We ran rev-vdW-DF2 on tmm adsorbed on Ru(0001) precovered with 9.8 O per nm² (1.02 nm² cell, tmm: trimethylenemethane) (remark: this method missed its lab check on clean surfaces) and found that its formation energy (against CH4(g) and H2(g)) is 2.49 eV and its change in adsorption energy from the clean surface (positive if weaker) is 0.40 eV.